Computed values

| Compound | Space group | System | Functional | Remark | Result |
|---|---|---|---|---|---|
| hydroxylated α-cristobalite SiO2(101) (single silanols, 4.9 OH/nm²) | - | band of the O-H stretch of hydrogen-bonded OH bonded to Si (the lower in wavenumber of 2 such; one mode per cell) at the reacting site after the step Sn-O-H* + HfCl4 → Sn-O-HfCl3* + HCl (earlier: SnCl4 binds at O-H and loses Cl as HCl, then H2O replaces the grafted group's Cl with OH, releasing HCl (three times)), simulation cell of 1.6 nm² | rev-vdW-DF2 | such values missed their lab check in r2SCAN+rVV10; the product may have lower forms | ν̃_harm 3450 1/cm |
| amorphous InGaZnO4 with 6.9 OH per nm² | - | band of the O-H stretch of OH bonded to Ga and In (one mode per cell) at the reacting site after the step O-SiH2(NHtBu)* + H2O → O-SiH2(OH)* + tBuNH2 (earlier: SiH2(NHtBu)2 binds at O-H and loses NHtBu as tBuNH2), 1.2 nm² cell | rev-vdW-DF2 | such values missed their lab check in r2SCAN+rVV10; one small patch, and a learned potential made the glass; the product may have lower forms | ν̃_harm 3619 1/cm |
| zinc-blende GaAs | - | C interstitial defect (C_{i}), charge 0, Cs but nearly C2v symmetry, local vibrational mode: the 2nd highest of 2 | RPBE at r2SCAN's lattice | the ground state's spin is unsure | harmonic vibrational frequency (64-site supercell, single k-point) 673 1/cm |
| wurtzite GaN | P63mc | Fe on Ga's site next to interstitial N, charge 0, Cs symmetry, local vibrational mode: the 2nd highest of 4, mainly a stretch of Fe-N | r2SCAN | - | ν_harm 864 1/cm; harmonic frequency ω with nitrogen-15 substituted for the defect's nitrogen-14 atom 843 1/cm |
| 4H-SiC | P63mc, #186 | Mg dopant on a Si site paired with a Si antisite on the C site (MgSi–SiC), 4H polytype, charge -1, C3v symmetry, local vibrational mode: the 3rd highest of 4, 2-fold degenerate, in a phonon gap | RPBE at r2SCAN's lattice | its lab check passed, but had no case like this | ν_harm 671 1/cm |
| adsorbate-free (0001) surface of the α polymorph of Al2O3 | - | gain peak (mostly the C-H stretch of CH3 bonded to N; the higher in wavenumber of 2 such) in the infrared difference spectrum (after less before, reacting groups only, field normal to the surface, 20 cm-1 line width) of the step SiMe2(NMe2)2 → SiMe2(NMe2)* + NMe2*, simulation cell of 1.4 nm² | r2SCAN+rVV10 | such values missed their lab check in r2SCAN+rVV10; other bonds also changed, which the equation doesn't show; the product may have lower forms | ν̃_harm 3050 1/cm |
| diamond-cubic Ge | Fd-3m, #227 | substitutional C paired with the vacancy (CGe–VGe), at the measured lattice, charge -3, C3v symmetry, local vibrational mode: the only one, 2-fold degenerate | HSE06 | - | harmonic vibrational frequency (64-site supercell, single k-point) 638 1/cm |
| molybdenite (MoS2) | P63/mmc, #194 | C dopant on a S site paired with a F dopant on a S site (CS–FS), 2H polytype, at the measured lattice, charge 0, C3v symmetry, local vibrational mode: the highest of 2 | PBEsol | - | ν_harm 641 1/cm |
| clean β-Si3N4(0001) surface | - | band of the umbrella of CH3 bonded to N (mixed with the antisymmetric deformation of CH3 bonded to N; one mode per cell) at the reacting site after the step SiMe3(NMe2) → SiMe3* + NMe2*, simulation cell of 1.5 nm² | PBEsol | such values missed their lab check in r2SCAN+rVV10; the product may have lower forms | ν̃_harm 1400 1/cm |
| hexagonal La2O3 | P-3m1 | Al on La's site next to a vacancy of O, charge +2, at a 6-fold site of O, 4-fold site of O and a 4-fold site of O, C1 symmetry, local vibrational mode: the highest of 4 | r2SCAN | its lab check passed, but had no case like this | ν_harm 664 1/cm |
| bare Ru(0001) | - | band of the symmetric C-H stretch of CH3 bonded to Si (one mode per cell) at the reacting site before the step SiMe3* → SiMe2* + Me* (earlier: SiMe3(NMe2) dissociates at its bond to NMe2), 1.0 nm² cell | PBEsol | such values missed their lab check in r2SCAN+rVV10 | ν̃_harm 2929 1/cm |
| HfZrO4 | Pc | N on O's site next to Y on Zr's site, polar orthorhombic phase, Hf and Zr in alternate (001) planes, charge +3, at a 3-fold site of O, C1 symmetry, local vibrational mode: the 2nd highest of 2, mainly a stretch of O-N | RPBE at r2SCAN's lattice | its lab check passed, but had no case like this | ν_harm 947 1/cm |